Calculated properties

compound	symmetry	system	functional	remark	result	experiment
sodium lanthanum titanate (NaLaTi₂O₆)	Fm3̄m	external pressure of 12 GPa	PBE	-	G_VRH 118.5 GPa; VRH Young's modulus 303.6 GPa; elastic stiffness constant C11 423.5 GPa; elastic stiffness constant C12 135.7 GPa; elastic stiffness constant C44 104.0 GPa	-
tungsten monocarbide (WC)	P6₃mc	-	SCAN	doubtful: it includes the strain energy of another functional's geometry	heat of formation 0.5 eV atom⁻¹	WC (P-6m2): formation enthalpy -37.7 kJ/mol (298 K)
Sn₂Au	I4/mmm	ε_biax = -2.4% in the (001) plane	PBEsol	-	unit-cell parameter a 3.185 Å; c-axis length 13.29 Å; mass per unit volume 10.70 g/cc; avg. NN distance rNN 2.984 Å; shortest center-to-vertex distance in the Au coordination polyhedron 2.984 Å; largest Au–ligand distance in the first coordination shell 3.185 Å	unstrained Sn2Au (ε, orthorhombic, Pbca): density 10.07 g/cm³
HfGeTiSiO8	I-4m2	at 10 GPa	PBE0	-	computed smallest direct gap 3.967 eV	-